Calculated properties

| Compound | Symmetry | Method | Length of lattice vector a [Å] | Cell parameter along the c axis [Å] |
|---|---|---|---|---|
| ZnPdMgSr | #160 | r²SCAN | 4.571 | 16.23 |